According to binary-encounter-Bethe (BEB) theory on Hartree-Fock orbitals with an ωB97M-V threshold, gaseous TiF2(NMe2) (name: (dimethylamido)difluorotitanium) (remark: not checked against measurements) has a total electron-impact ionization cross section Q_ion(8 eV) of 0.0103 Å² and a total electron-impact ionization cross section Q_ion(10 eV) of 0.145 Å².
At the binary-encounter-Bethe (BEB) theory on Hartree-Fock orbitals with an ωB97M-V threshold level, gaseous Ni(EtCp) (name: (ethylcyclopentadienyl)nickel) (remark: not checked against measurements) shows a total electron-impact ionization cross section Q_ion(8 eV) of 0.258 Å², a total electron-impact ionization cross section Q_ion(10 eV) of 1.10 Å² and a total electron-impact ionization cross section Q_ion(12 eV) of 1.91 Å².
According to binary-encounter-Bethe (BEB) theory on Hartree-Fock orbitals with an ωB97M-V threshold, gaseous RuEt (name: ethylruthenium) (remark: not checked against measurements; a species has a lower, rearranged form) has a total electron-impact ionization cross section Q_ion(8 eV) of 0.234 Å², a total electron-impact ionization cross section Q_ion(10 eV) of 0.940 Å², a total electron-impact ionization cross section Q_ion(12 eV) of 1.82 Å², a total electron-impact ionization cross section Q_ion(15 eV) of 3.46 Å² and a total electron-impact ionization cross section Q_ion(20 eV) of 6.27 Å².
At the binary-encounter-Bethe (BEB) theory on Hartree-Fock orbitals with an ωB97M-V threshold level, gaseous Te(NEtMe)2 (name: bis(ethylmethylamido)tellurium) (remark: not checked against measurements) shows a total electron-impact ionization cross section Q_ion(8 eV) of 0.0657 Å², a total electron-impact ionization cross section Q_ion(10 eV) of 0.912 Å², a total electron-impact ionization cross section Q_ion(12 eV) of 2.11 Å², a total electron-impact ionization cross section Q_ion(15 eV) of 4.40 Å², a total electron-impact ionization cross section Q_ion(20 eV) of 9.75 Å² and a total electron-impact ionization cross section Q_ion(30 eV) of 17.7 Å².
According to binary-encounter-Bethe (BEB) theory on Hartree-Fock orbitals with an ωB97M-V threshold, gaseous Fe(CO)2 (name: dicarbonyliron) (remark: not checked against measurements) has a total electron-impact ionization cross section Q_ion(8 eV) of 0.272 Å², a total electron-impact ionization cross section Q_ion(10 eV) of 0.741 Å², a total electron-impact ionization cross section Q_ion(12 eV) of 1.18 Å² and a total electron-impact ionization cross section Q_ion(15 eV) of 1.73 Å².
At the binary-encounter-Bethe (BEB) theory on Hartree-Fock orbitals with an ωB97M-V threshold level, gaseous CrS (name: chromium monosulfide) (remark: not checked against measurements; its ionization threshold is unsure; spin-contaminated) shows a total electron-impact ionization cross section Q_ion(8 eV) of 0.0768 Å², a total electron-impact ionization cross section Q_ion(10 eV) of 0.612 Å², a total electron-impact ionization cross section Q_ion(12 eV) of 1.44 Å² and a total electron-impact ionization cross section Q_ion(15 eV) of 2.85 Å².
At the binary-encounter-Bethe (BEB) theory on G0W0 levels//ωB97X-D3(BJ) level, gaseous Ti(NMe2)4 (name: tetrakis(dimethylamido)titanium (TDMAT)) (remark: not checked against measurements) shows a total electron-impact ionization cross section Q_ion(8 eV) of 0.0926 Å², a total electron-impact ionization cross section Q_ion(10 eV) of 1.46 Å², a total electron-impact ionization cross section Q_ion(12 eV) of 3.22 Å², a total electron-impact ionization cross section Q_ion(15 eV) of 7.05 Å², a total electron-impact ionization cross section Q_ion(20 eV) of 15.9 Å² and a total electron-impact ionization cross section Q_ion(30 eV) of 28.4 Å².
According to binary-encounter-Bethe (BEB) theory on Hartree-Fock orbitals with an ωB97M-V threshold, gaseous RuCpEt(CO) (name: carbonyl(cyclopentadienyl)(ethyl)ruthenium) (remark: not checked against measurements) has a total electron-impact ionization cross section Q_ion(8 eV) of 0.0896 Å², a total electron-impact ionization cross section Q_ion(10 eV) of 0.847 Å² and a total electron-impact ionization cross section Q_ion(12 eV) of 2.13 Å².
At the binary-encounter-Bethe (BEB) theory on Hartree-Fock orbitals with an ωB97M-V threshold level, gaseous Cu(nacnac)(OH2) (name: aqua(N,N'-dimethyl-2,4-pentanediiminato)copper) (remark: not checked against measurements) shows a total electron-impact ionization cross section Q_ion(8 eV) of 0.613 Å², a total electron-impact ionization cross section Q_ion(10 eV) of 1.36 Å², a total electron-impact ionization cross section Q_ion(12 eV) of 2.26 Å², a total electron-impact ionization cross section Q_ion(15 eV) of 4.13 Å², a total electron-impact ionization cross section Q_ion(20 eV) of 9.03 Å² and a total electron-impact ionization cross section Q_ion(30 eV) of 16.9 Å².
According to binary-encounter-Bethe (BEB) theory on G0W0 levels//ωB97X-D3(BJ), gaseous TaCl3(OEt) (name: trichloro(ethoxo)tantalum) (remark: not checked against measurements) has a total electron-impact ionization cross section Q_ion(8 eV) of 0.108 Å², a total electron-impact ionization cross section Q_ion(10 eV) of 0.357 Å², a total electron-impact ionization cross section Q_ion(12 eV) of 0.711 Å², a total electron-impact ionization cross section Q_ion(15 eV) of 3.31 Å², a total electron-impact ionization cross section Q_ion(20 eV) of 8.54 Å² and a total electron-impact ionization cross section Q_ion(30 eV) of 15.6 Å².
According to binary-encounter-Bethe (BEB) theory on G0W0 levels//ωB97X-D3(BJ), gaseous GeMe3(Me-amd) (name: (N,N'-dimethylacetamidinato)trimethylgermane) (remark: not checked against measurements) has a total electron-impact ionization cross section Q_ion(8 eV) of 0.0224 Å², a total electron-impact ionization cross section Q_ion(10 eV) of 0.542 Å², a total electron-impact ionization cross section Q_ion(12 eV) of 1.71 Å², a total electron-impact ionization cross section Q_ion(15 eV) of 4.59 Å², a total electron-impact ionization cross section Q_ion(20 eV) of 11.4 Å² and a total electron-impact ionization cross section Q_ion(30 eV) of 21.0 Å².
At the binary-encounter-Bethe (BEB) theory on G0W0 levels//ωB97X-D3(BJ) level, gaseous RhCp(C2Me2)(CO) (name: (2-butyne)(carbonyl)(cyclopentadienyl)rhodium) (remark: not checked against measurements) shows a total electron-impact ionization cross section Q_ion(8 eV) of 0.198 Å², a total electron-impact ionization cross section Q_ion(10 eV) of 1.49 Å², a total electron-impact ionization cross section Q_ion(12 eV) of 3.39 Å², a total electron-impact ionization cross section Q_ion(15 eV) of 6.68 Å², a total electron-impact ionization cross section Q_ion(20 eV) of 13.7 Å² and a total electron-impact ionization cross section Q_ion(30 eV) of 23.6 Å².